{"formula": "MgY₂S₄", "sg": "P-6m2", "case": "in the MgY₂Se₄ lattice", "xc": "PET-OMat-S (machine-learned potential)", "minimum optical phonon frequency ω_min at the Γ point (imaginary modes negative) [cm^-1]": 57.26}
{"formula": "AlB2-type niobium diboride", "sg": "P6/mmm", "xc": "GGA-PBE", "minimum optical phonon frequency ω_min at the Γ point (imaginary modes negative) [cm^-1]": 414.8}
{"formula": "K₂PtSeS", "sg": "Pmmm", "xc": "LDA", "minimum optical phonon frequency ω_min at the Γ point (imaginary modes negative) [cm^-1]": 37.55}
{"formula": "ordered Ge₀.₁₂₅Si₀.₈₇₅", "sg": "P-43m", "case": "-2.25% equibiaxial strain in (001), other strain components zero", "xc": "LDA", "minimum optical phonon frequency ω_min at the Γ point (imaginary modes negative) [cm^-1]": 93.56}
{"formula": "CeTiO₂S", "sg": "P4/mmm", "xc": "MACE-MPA-0 (machine-learned potential)", "minimum optical phonon frequency ω_min at the Γ point (imaginary modes negative) [cm^-1]": -156.6}
{"formula": "cupric oxide", "case": "nanosheet", "xc": "SevenNet-0 (machine-learned potential)", "remark": "doubtful", "minimum optical phonon frequency ω_min at the Γ point (imaginary modes negative) [cm^-1]": 219.3}
{"formula": "Ga₄SnO₈", "sg": "C2/m", "xc": "MACE-MPA-0 (machine-learned potential)", "minimum optical phonon frequency ω_min at the Γ point (imaginary modes negative) [cm^-1]": 95.31}
{"formula": "HfSnS₄", "sg": "P2/m", "xc": "SevenNet-l3i5+D3(BJ) (machine-learned potential)", "minimum optical phonon frequency ω_min at the Γ point (imaginary modes negative) [cm^-1]": 67.57}
{"formula": "Sb₃AlAs₄", "sg": "Pmm2", "xc": "SevenNet-l3i5 (machine-learned potential)", "minimum optical phonon frequency ω_min at the Γ point (imaginary modes negative) [cm^-1]": 37.95}
{"formula": "V₂NbMoO₈", "sg": "Pm", "xc": "PET-OMat-S (machine-learned potential)", "remark": "doubtful: it relaxed to a cell whose proportions differ from the given one's by over 8%", "minimum optical phonon frequency ω_min at the Γ point (imaginary modes negative) [cm^-1]": -253.7}
{"formula": "hexagonal diamond silicon", "sg": "P6₃/mmc", "case": "+1.2% (0001) biaxial strain", "xc": "r²SCAN", "minimum optical phonon frequency ω_min at the Γ point (imaginary modes negative) [cm^-1]": 109.6}
{"formula": "WV3O8", "sg": "Cmmm", "xc": "MACE-MPA-0 (machine-learned potential)", "minimum optical phonon frequency ω_min at the Γ point (imaginary modes negative) [cm^-1]": -306.0}
{"formula": "ordered Zr₀.₅Hf₀.₅O₂", "sg": "I-4m2", "xc": "GGA-PBE", "minimum optical phonon frequency ω_min at the Γ point (imaginary modes negative) [cm^-1]": 127.1, "average high-frequency dielectric constant": 4.258}
{"formula": "CaF2-type cobalt disilicide", "case": "-2.25% equibiaxial strain in (110), other strain components zero", "xc": "GGA-PBEsol", "minimum optical phonon frequency ω_min at the Γ point (imaginary modes negative) [cm^-1]": 362.1}
{"formula": "MoPt", "sg": "P4/mmm", "xc": "GGA-PBEsol", "minimum optical phonon frequency ω_min at the Γ point (imaginary modes negative) [cm^-1]": 137.0}
{"formula": "ordered MgSn₀.₅Si₀.₅O₃", "sg": "R3", "case": "+3.6% [0001] uniaxial strain, lateral dimensions fixed", "xc": "GGA-PBE", "minimum optical phonon frequency ω_min at the Γ point (imaginary modes negative) [cm^-1]": 176.0, "average high-frequency dielectric constant": 3.579, "directionally averaged long-wavelength refractive index": 1.892, "linear birefringence (e-ray index minus o-ray index)": -0.098}
{"formula": "ordered In₀.₅Ga₀.₅As", "sg": "P3m1", "xc": "GGA-PBE", "minimum optical phonon frequency ω_min at the Γ point (imaginary modes negative) [cm^-1]": 45.95}
{"formula": "CoPdSi", "sg": "F-43m", "xc": "GGA-PBEsol", "minimum optical phonon frequency ω_min at the Γ point (imaginary modes negative) [cm^-1]": 241.4}
{"formula": "Tl2Li2SnS4", "sg": "Ibam", "xc": "MACE-MPA-0 (machine-learned potential)", "minimum optical phonon frequency ω_min at the Γ point (imaginary modes negative) [cm^-1]": 17.32}
{"formula": "Ba₂ZrSnO₆", "sg": "Fm-3m", "case": "at 5 gigapascals", "xc": "GGA-PBE", "remark": "doubtful", "minimum optical phonon frequency ω_min at the Γ point (imaginary modes negative) [cm^-1]": 11.33}
{"formula": "Hf₂Pd", "sg": "I4/mmm", "xc": "GGA-PBE", "minimum optical phonon frequency ω_min at the Γ point (imaginary modes negative) [cm^-1]": 109.4}
{"formula": "W3AlC2", "sg": "P63/mmc", "xc": "PET-MAD-S 1.6 (machine-learned potential)", "minimum optical phonon frequency ω_min at the Γ point (imaginary modes negative) [cm^-1]": 41.48}
{"formula": "TiSnS₄", "sg": "P-3m1", "xc": "r2SCAN+rVV10", "minimum optical phonon frequency ω_min at the Γ point (imaginary modes negative) [cm^-1]": 29.05}
{"formula": "tetragonal hafnia", "case": "shear strain of +4.5% between the [001] and [100] directions", "xc": "GGA-PBE", "minimum optical phonon frequency ω_min at the Γ point (imaginary modes negative) [cm^-1]": 66.60}